Simulation summary

Crystal  Space group  Case  Theory  Remark  Result
tetragonal Y₃ScAl₄  No. 123  (001) slab, Y termination above Al, Y, Al and Y  r2SCAN  -  WF 3.5 eV
Gd3ZnO  Pm-3m  (111) surface, ending in half a plane of O over Gd3Zn  r2SCAN  -  WF 3.6 eV
zinc-blende GaP  F-43m  N on P's site next to a vacancy of P  r2SCAN  N_P–v_P can rearrange into a lower defect  (3+/+) charge transition level above the VBM -0.09 eV; (+/−) charge transition level above the VBM 0.82 eV
monoclinic Ba₂Y₂O₅  No. 12  (001) slab, a half layer of O termination above Ba, from the bulk band edges  HSE06  -  electron affinity -0.8 eV